InSbS2 (P-6m2)
functional: PBE
cell volume per atom: 28 Å^3/atom

rhombohedral SrHfO3 (R3m, no. 160), at 5 GPa
functional: SevenNet-l3i5 (machine-learned potential)
remark: doubtful
lowest zone-center optical phonon frequency (negative if imaginary): 35.01 cm⁻¹